PBEsol gives Ag3IrAu2 (P4/mmm) an E_form of 0.16 eV per atom.
r2SCAN gives CdZnSSe (Pmm2) a longest Se bond length in the first coordination shell of 2.628 Å.
MACE-MPA-0 (machine-learned potential) predicts that Mg2Zn3Te5 (I-4m2) has an E_form of -0.64 eV per atom.
r2SCAN+D3(BJ) predicts that RbTlAu2I4 (I222) has a volume per atom of 38.6 Å³/atom.
HSE06 gives HfTi2 (P-6m2) a density of states within about 0.2 eV of the Fermi energy of 0.610 states/eV per atom and a mean Fermi velocity ⟨v_F⟩ of 2.476 10⁵ m/s.
PBEsol gives SnGeSi (C2/m) (-2.4% equibiaxial strain in (100)) a volume per atom of 24.4 Å³/atom.
r2SCAN predicts that gallium monoxide (Immm) has a volume per atom of 13.5 Å³/atom.
SevenNet-0+D3(BJ) (machine-learned potential) gives Sr2TaNbF14 (Pm) a compression modulus of 53 GPa.
RPA@r2SCAN gives ZnNiH3 (Pm-3m) an E_form of 0.30 eV per atom.
LDA gives MgCdZn5Se7 (R3m) a theoretical direct band gap of 1.116 eV.
DD-RSH-CAM predicts that AlPS2Te2 (P1) has a theoretical band gap of 1.82 eV.
r2SCAN+D3(BJ)-ATM+SOC predicts that Ti3MoC3N (Amm2) has a volume per atom of 9.9 Å³/atom.